| Crystal | Space group | Case | Functional | Remark | Result |
|---|---|---|---|---|---|
| rhodium telluride (Rh5Te8) | P-3m1 | - | r²SCAN | - | a-axis length 7.950 angstrom; lattice constant c 5.591 angstrom |
| delta-Y4Zr3O12(10-11) | - | 9.6 Å slab | PBEsol | - | surface energy σ 1.33 J m-2 |
| Mg5Y3 intermetallic | Cmmm | Zn_Mg center (site 3 of 3), 1 of 20 replaced | AM05 | - | density of states N(E) averaged over approximately EF ± 0.4 eV 0.832 states/eV per atom |
| Ag3AsS4 | I-42m | (100) surface, 8.4 Å film | optPBE-vdW | - | CBM depth below vacuum 4.87 eV |
| rubidium beryllium chloride (RbBeCl3) | C2/m | neutral H_i center, periodic cell with 30 atoms | r2SCAN+D3(BJ) | - | net spin magnetisation per cell 1 μB; max. atomic spin moment ms 0.758 μB |
| beryllium diphosphide | C2/c | Li_P center (site 4 of 5), 1 of 32 replaced | PET-OMat-S (machine-learned potential) | - | substitutional energy 1.95 eV |
| Zr2TiAl3 | P63/mmc | - | r2SCAN+SOC | - | density of states N(E) averaged over approximately EF ± 0.4 eV 0.860 states/eV per atom |
| Y2LuAlO6 | R-3 | neutral O vacancy, 30-atom cell, from the pure elements | r2SCAN+D3(BJ)-ATM | - | formation energy 7.07 eV |
| hafnium niobium molybdenum nitride (Hf4NbMoN6) | Amm2 | - | r²SCAN | - | formation enthalpy -1.53 eV per atom |
| TiMnCoGe | F-43m | - | r²SCAN | - | a-axis length 5.772 angstrom |
| Zr2Co2Sn intermetallic | P4/mbm | (101) surface plane, 11.9 Å slab | HSEsol | - | WF 3.61 eV |
| In3Ga2PAs4 | Cm | - | HSE06 | - | closest atom–atom distance 2.378 angstrom |
| Ni3In intermetallic | P63/mmc | - | HISS | - | density of states N(E) averaged over approximately EF ± 0.4 eV 0.278 states/eV per atom; spin polarization ratio near the Fermi energy -18.52 %; max. atomic spin moment ms 0.806 μB |
| Al5 As7 In3 P1 | R3m | neutral Vac_Al center (site 5 of 5), periodic cell with 48 atoms | r²SCAN | doubtful: the moment doesn't fit the electron count, so bands are partly filled on this k-mesh | calculated max. energy gap near EF 0.487 eV; calculated occupied-unoccupied gap 0.000 eV |
| KPtF6 | R-3m | Sr substituting for K, 25% Sr | PBEsol | - | density of states N(E) averaged over approximately EF ± 0.4 eV 0.877 states/eV per atom |
| Cu2Ag7 intermetallic | P-31m | - | r2SCAN+D4 | doubtful: it includes the strain energy of another functional's geometry | formation enthalpy 0.08 eV per atom |